r²SCAN predicts that tetragonal AlLaCu in P4/nmm has a density of states within about 0.2 eV of the Fermi level of 0.580 states/eV per atom, a Drude plasma energy (mean over directions) of 3.914 eV, a Drude plasma energy (in the basal plane) of 4.378 eV, a Drude plasma energy (along c) of 2.765 eV, a resistivity times mean free path, ρλ (mean over directions) of 15.78 10⁻¹⁶ Ω m² and a resistivity times mean free path, ρλ (in the basal plane) of 12.74 10⁻¹⁶ Ω m².

LDA gives tetragonal VAu in P4/nmm (in the TiAu lattice) a density of states within about 0.2 eV of the Fermi level of 1.318 states/eV per atom, a mean Fermi velocity of 2.103 10⁵ m/s, a spin polarisation near the Fermi level of 10.78 % and a largest spin moment on one atom of 0.361 μB.

GGA-PBEsol gives orthorhombic GaAlNAs in P2221 (remark: doubtful: the average over energy may be far from the value at the Fermi level itself, and can even change the other way) a density of states within about 0.2 eV of the Fermi level of 0.184 states/eV per atom.

HISS gives orthorhombic RuNiCu2Al4 in Pmmm a density of states within about 0.2 eV of the Fermi level of 0.211 states/eV per atom.

BEEF-vdW predicts that tetragonal Pt2Al3 in I4/mmm has a density of states within about 0.2 eV of the Fermi level of 0.267 states/eV per atom, a Drude plasma energy (mean over directions) of 6.197 eV, a Drude plasma energy (in the basal plane) of 7.277 eV, a Drude plasma energy (along c) of 3.047 eV, a resistivity times mean free path, ρλ (mean over directions) of 13.39 10⁻¹⁶ Ω m² and a resistivity times mean free path, ρλ (in the basal plane) of 9.687 10⁻¹⁶ Ω m².

GGA-PBEsol predicts that TaNb3Ni2 in Amm2 (-2.4% biaxial strain in the (100) plane, other dimensions held) has a density of states within about 0.2 eV of the Fermi level of 0.761 states/eV per atom, an energy relative to the unstrained cell of 24.68 meV/atom and a mean in-plane stress, positive in tension of -11.54 GPa.

r²SCAN+rVV10 predicts that monoclinic AuAg3In2 in Pm has a density of states within about 0.2 eV of the Fermi level of 0.235 states/eV per atom.

GGA-PBEsol gives MnWF6 in R-3 a density of states within about 0.2 eV of the Fermi level of 0.837 states/eV per atom, a spin polarisation near the Fermi level of -100 %, a shear modulus (Hill average) of 10.79 GPa, a Young's modulus (Hill average) of 22.10 GPa, an elastic constant C11 of 20.81 GPa and an elastic constant C12 of -10.01 GPa.

MN15-L gives tetragonal ScHfRhZn in P4mm (remark: doubtful) a density of states within about 0.2 eV of the Fermi level of 0.759 states/eV per atom and a mean Fermi velocity of 3.128 10⁵ m/s.

SG4 gives C15 ZrCr2 in Fd-3m a density of states within about 0.2 eV of the Fermi level of 0.678 states/eV per atom.

HISS gives orthorhombic PtRh3 in Cmmm a density of states within about 0.2 eV of the Fermi level of 0.959 states/eV per atom and a mean Fermi velocity of 5.374 10⁵ m/s.

HSE gives cubic Fe7Pd in Im-3m a density of states within about 0.2 eV of the Fermi level of 0.506 states/eV per atom, a spin polarisation near the Fermi level of -58.51 % and a largest spin moment on one atom of 3.163 μB.

rev-vdW-DF2 predicts that Ge3SSeTe4 in P3m1 (on the lattice of Hf3SSeTe4) has a density of states within about 0.2 eV of the Fermi level of 0.717 states/eV per atom.

r²SCAN predicts that monoclinic Pd4InGaAl4 in C2/m (at 3 gigapascals) has a density of states within about 0.2 eV of the Fermi level of 0.234 states/eV per atom.

GGA-PBEsol predicts that tetragonal NbCu4 in I4/m has a density of states within about 0.2 eV of the Fermi level of 0.655 states/eV per atom, an elastic constant C11 of 235.5 GPa, an elastic constant C12 of 161.3 GPa, an elastic constant C13 of 142.2 GPa, an elastic constant C33 of 243.3 GPa and an elastic constant C44 of 48.33 GPa.

HSE gives rock salt gallium arsenide a density of states within about 0.2 eV of the Fermi level of 0.486 states/eV per atom and a mean Fermi velocity of 9.847 10⁵ m/s.